Simulation summary

- Mn2O(AsO4) in C2/c, No. 15: r2SCAN+U (remark: the magnetic order is undecided) maximum local magnetic moment 4.21 μ_B, saturation magnetisation μ_0M_s 0.12 T, energy by which FM order is favored over the best competing order -16.8 meV per magnetic atom